Calculated properties

Q: What does rSCAN give for MgHgCd2Se4 (I-4) (1 + 1 superlattice)?
A: The ΔE<sub>f</sub> is -0.80 eV atom⁻¹.